compound	system	method	remark	result
the reaction TiCpCl3* → TiCpCl2* + Cl* on Si-terminated C54-TiSi2(111) precovered with 5.1 I per nm²	1.36 nm² cell	RPBE//rev-vdW-DF2	any barrier to entering the layer is left out	transition-state energy referenced to the vapor-phase reactant 1.21 eV
surface reaction Mo((CH3)3CN)2(N(CH3)2)2* -> Mo((CH3)3CN)2(CH3NCH2)(N(CH3)2)* + H* on CH3/Mo(321) at 5.4 CH3 per nm²	1.67 nm² cell	rev-vdW-DF2	this method missed its lab check on clean surfaces' barriers; the barrier may be far too high, as the path may not begin at the reactant's lowest pose; the layer rearranges into a higher form than its reference, and a lower one may exist; the search may have missed a lower arrangement of the layer	transition-state energy referenced to the vapor-phase reactant -0.60 eV
reaction Ru(cymene)(chd)* → Ru(chd)* + cymene* on Ru(10-15) precovered with 0.6 cymene per nm²	1.69 nm² cell, chd: 1,3-cyclohexadiene, cymene: p-cymene	optB88-vdW//rev-vdW-DF2	the same calculation in rev-vdW-DF2 missed its lab check on clean surfaces' barriers; the barrier may be far too high, as the path may not begin at the reactant's lowest pose; the search may have missed a lower arrangement of the layer	transition-state energy referenced to the vapor-phase reactant -4.32 eV
reaction Sc(acac)3* → Sc(CH3C(O)CHC(CH2)O)(acac)2* + H* on Al/Sc-terminated Al3Sc(111) precovered with 6.9 H per nm²	2.03 nm² cell, acac: acetylacetonate	rev-vdW-DF2	this method missed its lab check on clean surfaces' barriers; the search may have missed a lower arrangement of the layer; any barrier to entering the layer is left out	transition-state energy referenced to the vapor-phase reactant -1.24 eV
elementary step MoO2Br2* → MoO2Br* + Br* on Mo3Si(110) (Si termination) with N(CH3)2 pre-adsorbed at 3.7 per nm²	1.35 nm² cell	r2SCAN+rVV10//rev-vdW-DF2	the same calculation in rev-vdW-DF2 missed its lab check on clean surfaces' barriers; the barrier may be too high, as the path starts above the reactants' lowest state; the layer rearranges into a higher form than its reference, and a lower one may exist; the search may have missed a lower arrangement of the layer	transition-state energy referenced to the vapor-phase reactant -2.23 eV; ΔΔE_TS (covered − clean, each vs. gas phase) 0.83 eV
the reaction Si2H6* → SiH3SiH2* + H* on Si-terminated tetragonal MoSi2(112) precovered with 5.6 I per nm²	1.24 nm² cell	RPBE//rev-vdW-DF2	the barrier may be far too high, as the path may not begin at the reactant's lowest pose; the surface itself rearranges; the layer rearranges into a higher form than its reference, and a lower one may exist; the search may have missed a lower arrangement of the layer	transition-state energy referenced to the vapor-phase reactant 1.91 eV; ΔΔE_TS (covered − clean, each vs. gas phase) 1.23 eV
the reaction Ni(dmap)2* → Ni(dmap)* + dmap* on Al/Ni-terminated NiAl(110) precovered with 4.9 C2H5 per nm²	1.64 nm² cell, dmap: 1-dimethylamino-2-propoxide	optB88-vdW//rev-vdW-DF2	the same calculation in rev-vdW-DF2 missed its lab check on clean surfaces' barriers; the layer rearranges into a higher form than its reference, and a lower one may exist; any barrier to entering the layer is left out; the saddle is mainly another motion than the bond's breaking; DFT didn't follow the whole path	transition-state energy referenced to the vapor-phase reactant -0.22 eV
reaction Rh(acac)(cod)* → Rh(cyclo[CCH2CH2CHCHCH2CH2CH])(acac)* + H* on Rh(211) precovered with 7.3 CO per nm²	1.78 nm² cell, acac: acetylacetonate, cod: 1,5-cyclooctadiene	RPBE//rev-vdW-DF2	-	transition-state energy referenced to the vapor-phase reactant 3.26 eV; ΔΔE_TS (covered − clean, each vs. gas phase) 3.14 eV